Calculated properties

HSE06 ΔSCF predicts that an Al atom (bonded to 3 O at 1.70 to 1.78 Å and 1 F at 1.76 Å; bonded to the added F; 2.0 Å into the amorphous Al2O3 from the interface) at an O vacancy with added H and F (charge +2; 0.1 Å into the amorphous Al2O3 from the interface) in a stack of a-Al2O3-coated a-InGaZnO4 (remark: atoms' shifts narrowly missed their lab check; one small model of the interface; includes a wider rearrangement of the stack; the frozen core made Al's shifts 12% off in test molecules) has a defect-induced shift in the Al 2p binding energy of the same atom of 0.82 eV.